PBE gives TaOs₂Al (110) (Fm3̄m, No. 225) (d_slab = 4.4 Å) a vacuum work function of 4.6 eV.